Computed values

Q: What does PET-MAD-S 1.6 (machine-learned potential) give for In2AlN2Sb (No. 119)?
A: The frequency of the lowest Γ-point optical mode (negative values denote imaginary frequencies) is -65.02 cm^-1.

Q: What does DFT-PBE give for Sn3Si2C (No. 119)?
A: The frequency of the lowest Γ-point optical mode (negative values denote imaginary frequencies) is 63.21 cm^-1.

Task: estimate the SevenNet-l3i5+D3(BJ) (machine-learned potential) result for B1 ZnO (+2% uniaxial strain along [110], other dimensions held).
Answer: frequency of the lowest Γ-point optical mode (negative values denote imaginary frequencies) 184.7 cm^-1

Task: estimate the PET-OMat-S (machine-learned potential) result for Ta2WSi6 (No. 21).
Answer: frequency of the lowest Γ-point optical mode (negative values denote imaginary frequencies) 123.1 cm^-1

As measured, unstrained AlN (P63mc) has an electronic permittivity of 4.6.
Task: estimate the DFT-PBEsol result for 2H-AlN (+0.75% uniaxial strain along [11-20]).
Answer: frequency of the lowest Γ-point optical mode (negative values denote imaginary frequencies) 235.4 cm^-1 and direction-averaged optical dielectric constant 4.571

Task: estimate the DFT-PBEsol result for Cu2SeTe (No. 187) (+1.6% uniaxial strain along [0001], other dimensions held).
Answer: frequency of the lowest Γ-point optical mode (negative values denote imaginary frequencies) 87.82 cm^-1

Q: What does PET-OMAD-S+D3(BJ) (machine-learned potential) give for MgCdPI (No. 156) (-0.5% biaxial strain in the (0001) plane)?
A: The frequency of the lowest Γ-point optical mode (negative values denote imaginary frequencies) is 29.20 cm^-1.

Q: What does DFT-r2SCAN give for hcp La (No. 194)?
A: The frequency of the lowest Γ-point optical mode (negative values denote imaginary frequencies) is 31.86 cm^-1.

Task: estimate the DFT-PBE result for Li2AgF3 (P63/mcm).
Answer: frequency of the lowest Γ-point optical mode (negative values denote imaginary frequencies) 16.11 cm^-1, direction-averaged optical dielectric constant 2.944 and directionally averaged long-wavelength refractive index 1.716

Q: What does PET-MAD-S 1.6 (machine-learned potential) give for Li2ZnAl (No. 225)?
A: The frequency of the lowest Γ-point optical mode (negative values denote imaginary frequencies) is 134.5 cm^-1.

Q: What does DFT-r2SCAN give for LiAlCo4Se8 (No. 216)?
A: The frequency of the lowest Γ-point optical mode (negative values denote imaginary frequencies) is 107.7 cm^-1.

Q: What does PBE+D3(BJ) give for BiSbS3 (No. 160) (on the lattice of BiSbSe3)?
A: The frequency of the lowest Γ-point optical mode (negative values denote imaginary frequencies) is 39.37 cm^-1.